First-principles data

With rev-vdW-DF2, we obtain for c-CH(O)CH2CH2CHCHCH/Rh(111) a d_min(O–Rh), adsorbate O to surface Rh of 2.09 Å, a d_min(C–Rh), adsorbate C to surface Rh of 2.10 Å, an oxygen–carbon bond length in the adsorbate of 1.44 Å and a longest C–C bond in the adsorbed species of 1.53 Å.